{"formula": "gaseous RuH3⁺", "case": "triplet, rearranged, cation of: ruthenium trihydride", "xc": "r2SCAN-D4//ωB97X-D3(BJ)", "remark": "the singlet is spin-contaminated, so the true gap is probably about twice this", "singlet–triplet splitting ΔEST (singlet minus triplet, no ZPE) [eV]": 0.26}
{"formula": "gaseous Mn(CO)4⁻", "case": "triplet, anion of: tetracarbonylmanganese", "xc": "r2SCAN-D4//ωB97X-D3(BJ)", "remark": "the singlet is spin-contaminated, so the true gap is probably about twice this", "singlet–triplet splitting ΔEST (singlet minus triplet, no ZPE) [eV]": 0.19}
{"formula": "gaseous MoCpCl2⁺", "case": "triplet, cation of: dichloro(cyclopentadienyl)molybdenum", "xc": "ωB97M-V//ωB97X-D3(BJ)", "remark": "the singlet is spin-contaminated, so the true gap is probably about twice this", "singlet–triplet splitting ΔEST (singlet minus triplet, no ZPE) [eV]": 0.22}
{"formula": "gaseous Nb(NtBu)H", "case": "name: (tert-butylimido)hydridoniobium", "xc": "B2GP-PLYP-D3(BJ)//ωB97X-D3(BJ)", "remark": "the singlet is spin-contaminated, so the true gap is probably about twice this", "singlet–triplet splitting ΔEST (singlet minus triplet, no ZPE) [eV]": 0.21}
{"formula": "gaseous ZrCpCl2⁻", "case": "triplet, anion of: dichloro(cyclopentadienyl)zirconium", "xc": "PBE0-D3(BJ)//ωB97X-D3(BJ)", "remark": "a ground state's spin is unsure", "singlet–triplet splitting ΔEST (singlet minus triplet, no ZPE) [eV]": 0.20}
{"formula": "gaseous TaMeCl⁺", "case": "triplet, cation of: chloro(methyl)tantalum", "xc": "PBE0-D3(BJ)//ωB97X-D3(BJ)", "remark": "the singlet is spin-contaminated, so the true gap is probably about twice this", "singlet–triplet splitting ΔEST (singlet minus triplet, no ZPE) [eV]": 0.19}
{"formula": "gaseous B(SiH3)2⁻", "case": "triplet, anion of: bis(silyl)boron", "xc": "B2GP-PLYP-D3(BJ)//ωB97X-D3(BJ)", "remark": "the singlet is spin-contaminated, so the true gap is probably about twice this", "singlet–triplet splitting ΔEST (singlet minus triplet, no ZPE) [eV]": 0.24}
{"formula": "gaseous RhF(NH2)⁻", "case": "triplet, anion of: amidofluororhodium", "xc": "ωB97M-V//ωB97X-D3(BJ)", "remark": "the singlet is spin-contaminated, so the true gap is probably about twice this", "singlet–triplet splitting ΔEST (singlet minus triplet, no ZPE) [eV]": 0.24}
{"formula": "gaseous Pt(OH)⁺", "case": "triplet, cation of: hydroxoplatinum", "xc": "r2SCAN-D4//ωB97X-D3(BJ)", "remark": "the singlet is spin-contaminated, so the true gap is probably about twice this", "singlet–triplet splitting ΔEST (singlet minus triplet, no ZPE) [eV]": 0.08}
{"formula": "gaseous Ni(EtCp)2", "case": "name: bis(ethylcyclopentadienyl)nickel", "xc": "PBE0-D3(BJ)//ωB97X-D3(BJ)", "remark": "the singlet is spin-contaminated, so the true gap is probably about twice this", "singlet–triplet splitting ΔEST (singlet minus triplet, no ZPE) [eV]": 0.40}
{"formula": "gaseous Ga(PH3)⁻", "case": "triplet, anion of: (phosphine)gallium", "xc": "B2GP-PLYP-D3(BJ)//ωB97X-D3(BJ)", "remark": "the singlet is spin-contaminated, so the true gap is probably about twice this", "singlet–triplet splitting ΔEST (singlet minus triplet, no ZPE) [eV]": 0.13}
{"formula": "gaseous MoCpMe(CO)", "case": "name: carbonyl(cyclopentadienyl)(methyl)molybdenum", "xc": "B2GP-PLYP-D3(BJ)//ωB97X-D3(BJ)", "remark": "a ground state's spin is unsure", "singlet–triplet splitting ΔEST (singlet minus triplet, no ZPE) [eV]": -0.05, "relative electronic energy of the quintet state (triplet = 0) [eV]": 0.43}
{"formula": "gaseous Ni(dmamp)⁺", "case": "triplet, cation of: (1-dimethylamino-2-methyl-2-propoxo)nickel", "xc": "r2SCAN-D4//ωB97X-D3(BJ)", "remark": "the singlet is spin-contaminated, so the true gap may differ much", "singlet–triplet splitting ΔEST (singlet minus triplet, no ZPE) [eV]": 0.30}
{"formula": "gaseous Ta(NMe2)", "case": "name: (dimethylamido)tantalum", "xc": "B2GP-PLYP-D3(BJ)//ωB97X-D3(BJ)", "remark": "the singlet is spin-contaminated, so the true gap is probably about twice this; spin-contaminated", "singlet–triplet splitting ΔEST (singlet minus triplet, no ZPE) [eV]": 0.34}
{"formula": "gaseous Nb(NtBu)Cl", "case": "name: (tert-butylimido)chloroniobium", "xc": "B2GP-PLYP-D3(BJ)//ωB97X-D3(BJ)", "remark": "the singlet is spin-contaminated, so the true gap is probably about twice this", "singlet–triplet splitting ΔEST (singlet minus triplet, no ZPE) [eV]": 0.21}
{"formula": "gaseous CuO2⁻", "case": "triplet, anion of: copper dioxide", "xc": "B2GP-PLYP-D3(BJ)//ωB97X-D3(BJ)", "remark": "the singlet is spin-contaminated, so the true gap is probably about twice this", "singlet–triplet splitting ΔEST (singlet minus triplet, no ZPE) [eV]": 0.08}
{"formula": "gaseous MoCpCl2⁻", "case": "triplet, anion of: dichloro(cyclopentadienyl)molybdenum", "xc": "r2SCAN-D4//ωB97X-D3(BJ)", "remark": "the singlet is spin-contaminated, so the true gap may differ much", "singlet–triplet splitting ΔEST (singlet minus triplet, no ZPE) [eV]": 0.37}
{"formula": "gaseous PdCl⁺", "case": "triplet, cation of: palladium monochloride", "xc": "B2GP-PLYP-D3(BJ)//ωB97X-D3(BJ)", "remark": "the singlet is spin-contaminated, so the true gap is probably about twice this", "singlet–triplet splitting ΔEST (singlet minus triplet, no ZPE) [eV]": 0.16}
{"formula": "gaseous CrOCl⁺", "case": "triplet, cation of: chlorooxochromium", "xc": "B2GP-PLYP-D3(BJ)//ωB97X-D3(BJ)", "remark": "the singlet is spin-contaminated, so the true gap is probably about twice this; a ground state's spin is unsure; spin-contaminated", "singlet–triplet splitting ΔEST (singlet minus triplet, no ZPE) [eV]": -0.48}
{"formula": "gaseous P(OEt)", "case": "name: ethoxophosphorus", "xc": "PBE0-D3(BJ)//ωB97X-D3(BJ)", "remark": "the singlet is spin-contaminated, so the true gap is probably about twice this", "singlet–triplet splitting ΔEST (singlet minus triplet, no ZPE) [eV]": 0.25}
{"formula": "gaseous Ta(OMe)", "case": "name: methoxotantalum", "xc": "B2GP-PLYP-D3(BJ)//ωB97X-D3(BJ)", "remark": "the singlet is spin-contaminated, so the true gap is probably about twice this; spin-contaminated", "singlet–triplet splitting ΔEST (singlet minus triplet, no ZPE) [eV]": 0.24}
{"formula": "gaseous NiCl2(py)", "case": "name: dichloro(pyridine)nickel", "xc": "r2SCAN-D4//ωB97X-D3(BJ)", "remark": "the singlet is spin-contaminated, so the true gap is probably about twice this", "singlet–triplet splitting ΔEST (singlet minus triplet, no ZPE) [eV]": 0.46}
{"formula": "gaseous IrCl2Br2⁻", "case": "triplet, anion of: dibromodichloroiridium", "xc": "B2GP-PLYP-D3(BJ)//ωB97X-D3(BJ)", "remark": "the singlet is spin-contaminated, so the true gap is probably about twice this", "singlet–triplet splitting ΔEST (singlet minus triplet, no ZPE) [eV]": 0.28}
{"formula": "gaseous As(SiH3)", "case": "name: (silyl)arsenic", "xc": "ωB97M-V//ωB97X-D3(BJ)", "remark": "the singlet is spin-contaminated, so the true gap is probably about twice this", "singlet–triplet splitting ΔEST (singlet minus triplet, no ZPE) [eV]": 0.33}
{"formula": "gaseous MoF3Cl", "case": "name: chlorotrifluoromolybdenum", "xc": "PBE0-D3(BJ)//ωB97X-D3(BJ)", "remark": "the singlet is spin-contaminated, so the true gap is probably about twice this", "singlet–triplet splitting ΔEST (singlet minus triplet, no ZPE) [eV]": 0.39}
{"formula": "gaseous Mo(NtBu)Br⁻", "case": "triplet, anion of: bromo(tert-butylimido)molybdenum", "xc": "ωB97M-V//ωB97X-D3(BJ)", "remark": "the singlet is spin-contaminated, so the true gap is probably about twice this", "singlet–triplet splitting ΔEST (singlet minus triplet, no ZPE) [eV]": 0.43}
{"formula": "gaseous Se(OEt)⁺", "case": "triplet, cation of: ethoxoselenium", "xc": "ωB97M-V//ωB97X-D3(BJ)", "remark": "the singlet is spin-contaminated, so the true gap is probably about twice this", "singlet–triplet splitting ΔEST (singlet minus triplet, no ZPE) [eV]": 0.25}
{"formula": "gaseous Cu(OMe)2⁺", "case": "triplet, cation of: dimethoxocopper", "xc": "PBE0-D3(BJ)//ωB97X-D3(BJ)", "remark": "the singlet is spin-contaminated, so the true gap is probably about twice this; a ground state's spin is unsure", "singlet–triplet splitting ΔEST (singlet minus triplet, no ZPE) [eV]": 0.05}
{"formula": "gaseous MoF5⁻", "case": "triplet, anion of: molybdenum pentafluoride", "xc": "B2GP-PLYP-D3(BJ)//ωB97X-D3(BJ)", "remark": "the singlet is spin-contaminated, so the true gap is probably about twice this", "singlet–triplet splitting ΔEST (singlet minus triplet, no ZPE) [eV]": 0.43}
{"formula": "gaseous ReH4⁺", "case": "triplet, cation of: rhenium tetrahydride", "xc": "B2GP-PLYP-D3(BJ)//ωB97X-D3(BJ)", "remark": "the singlet is spin-contaminated, so the true gap is probably about twice this", "singlet–triplet splitting ΔEST (singlet minus triplet, no ZPE) [eV]": 0.49}
{"formula": "gaseous FeCp(CO)2⁺", "case": "triplet, cation of: dicarbonyl(cyclopentadienyl)iron", "xc": "ωB97M-V//ωB97X-D3(BJ)", "remark": "the singlet is spin-contaminated, so the true gap may differ much", "singlet–triplet splitting ΔEST (singlet minus triplet, no ZPE) [eV]": 0.29}
{"formula": "gaseous PtCl2", "case": "name: platinum dichloride", "xc": "PBE0-D3(BJ)//ωB97X-D3(BJ)", "remark": "the singlet is spin-contaminated, so the true gap is probably about twice this", "singlet–triplet splitting ΔEST (singlet minus triplet, no ZPE) [eV]": 0.26}